Calculated properties

When SrHgSn in P6₃mc is calculated with HSE06 (remark: doubtful: it includes the strain energy of another functional's geometry), the ΔEf is -0.6 eV/atom. When beta-NaFeO2-type ZnGeN₂(010) (12.8 Å film) is calculated with vdW-DF-cx, the calculated band-gap energy is 1.7 eV. Measurements on bulk ZnGeN2 (Pna21) find a band gap of 3.3 eV (approximate value). We ran r2SCAN on silver replacing scandium (AgSc) in Sc₂C in P3̄m1 (1 in 18) and found that its substitutional energy is 1.8 eV. When RbCuO₂(100) in C2/c (6.4 Å film) is calculated with HSE06, the VBM depth below vacuum is 4.0 eV. We ran PBEsol+DMFT on HfCrPt6 in P4/mmm and found that its largest long-lived d-shell local moment in the paramagnetic state is 3.869 μ_B and its instantaneous d-shell moment (maximum over sites) is 4.038 μ_B. We ran PET-OMat-S (machine-learned potential) on ordered In₀.₈Al₀.₂P₀.₈Sb₀.₂ in Imm2 and found that its polycrystalline shear modulus in the Voigt-Reuss-Hill approximation is 27.29 GPa, its E_VRH is 70.54 GPa, its ν_VRH is 0.292, its hardness (Vickers, empirical estimate) is 4.121 GPa, its isotropic aggregate VP is 4.540 km s⁻¹ and its vt (polycrystal) is 2.459 km s⁻¹. When Sr₂PdZn(112̄0) in R3m (6.6 Å film) is calculated with r2SCAN, the average nearest-neighbor distance ⟨dNN⟩ is 2.822 Å, the separation of the film's two opposite outermost atomic planes is 4.418 Å and the minimum atomic pair distance r_min is 2.450 Å. When a neutral molybdenum self-interstitial (Moᵢ) in AcMoGeO₆ in P312 (27-atom cell) is calculated with PBEsol, the mean density of states in a window of roughly ±0.4 eV centred on EF is 0.465 states/eV per atom, the degree of spin polarisation around EF is 22.72 %, the net spin magnetisation per cell is 4.755 μ_B and the largest single-site spin moment (m_max) is 1.094 μ_B. When VCo₃(0001) in R3̄m (13.9 Å film) is calculated with r2SCAN+rVV10 (remark: doubtful), the magnetic moment per atom is 0.5 μB per atom. When neutral antisite aluminum on the ruthenium sublattice (AlRu) (next to 8 Al, 3 Ni and 3 Ru) in Ru₂CoNi₃Al₆ in P3m1 (48-atom cell, from the pure elements) is calculated with optB86b-vdW (remark: doubtful: it includes the strain energy of another functional's geometry), the formation energy E_f is 1.0 eV. We ran r2SCAN on arsenic replacing selenium (AsSe) (site 1 of 2) in ordered MoS₁.₅Se₀.₅ in R3m (1 in 6) (remark: doubtful: it includes the strain energy of another functional's geometry) and found that its substitutional energy is 1.6 eV. When Ga₆Te₅Se in Cm is calculated with rVV10, the bulk modulus is 26 GPa.